PBE gives CrTi2N3 (space group P-3m1, #164) (+4.5% [0001] uniaxial strain, lateral dimensions fixed) a magnetization M of 0.40 μB/atom.
PBEsol gives Sn6Mn6Sc (space group P6/mmm, #191) (AFM stacking of FM (10-11) layers) a magnetization M of 0.00 μB/atom.
vdW-DF-cx predicts that SnAlCe (space group I4_1md, #109) (ε_biax = -2.4% in the (001) plane) has a magnetization M of 0.32 μB/atom.
BLYP predicts that CoZnO2 (space group Cm) (-3% biaxial strain in the (001) plane) has a magnetization M of 0.75 μB/atom.
PBEsol predicts that MnCdSe2 (space group Pm, #6) (ε_biax = +1% in the (100) plane) has a magnetization M of 0.00 μB/atom.
LAK predicts that VMg4N4 (space group P-43m, #215) (ε_biax = +1.2% in the (110) plane) has a magnetization M of 0.11 μB/atom.
PBEsol predicts that HfTaTi2O8 (space group Pmmm) (+0.5% biaxial strain in the (001) plane) has a magnetization M of 0.05 μB/atom.
As measured, unstrained VPt3 (Cu3Au type, Pm-3m) has a saturation moment per atom of 0.0253 μB (atomically ordered). r²SCAN predicts that VPt3 (space group Pm-3m) (-0.5% biaxial strain in the (111) plane) has a magnetization M of 0.34 μB/atom.